{"compound": "amorphous SiO2 surface with an OH density of 4.1 nm⁻²", "system": "reaction O-H* + Mo(MeCp)(CO)2(NO) → O-Mo(CO)2(NO)* + MeCpH (Mo(MeCp)(CO)2(NO) = dicarbonyl(methylcyclopentadienyl)(nitrosyl)molybdenum) at a full inhibitor layer of acetic acid (bound by AcOH + OH* → C2H3O2* + H2O; 3.4 per nm²), less one molecule per cell,, A = 1.45 nm² per cell", "method": "r²SCAN+rVV10", "remark": "an unconfirmed saddle; one patch of a glass that a learned potential made; the slab has a lower form", "Bader charge on the reacting O atom in the transition state [e]": -1.48, "Bader charge on the reacting H atom in the transition state [e]": 0.61, "Bader charge on the reacting Mo atom in the transition state [e]": 1.67, "Bader charge on the reacting C atom in the transition state [e]": -0.17}